DFT results

At the SevenNet-l3i5 (machine-learned potential) level, AlGa3TeSeS2 in P1 shows a v_t (polycrystal) of 1.763 km/s and a θ_D from elastic constants of 196.0 K.

According to PET-OMat-S (machine-learned potential), TaFe3 in Fm-3m has a v_t (polycrystal) of 2.494 km/s and a θ_D from elastic constants of 354.6 K.